Calculations on an As dopant on a Te site (As_Te) (next to 3 W) in ordered W0.5Mo0.5Te2 (#187) (1 in 16) with rVV10 yield a unit-cell edge length a of 3.595 Å, a unit-cell parameter c of 14.01 Å, an average distance from the impurity site to the 3 nearest atoms of 2.566 Å and a ΔV/V (per-atom volumes) of -1.787 %.

Calculations on Ga substituting for Zn in Li6ZnO4 (P42/nmc) (1 in 4) with DFT-PBE yield a unit-cell edge length a of 6.605 Å, a unit-cell parameter c of 4.704 Å, an average distance from the impurity site to the 4 nearest atoms of 1.958 Å and a ΔV/V (per-atom volumes) of 1.643 %.